DFT-HSE06 gives TmAuMo2O8 (Pmmn) (remark: 4f levels left out) a calculated band gap of 3.9 eV.

DFT-r2SCAN gives the (10-17) facet of ThSc2Fe9 (#166) a surface energy of 2.1 J/m2.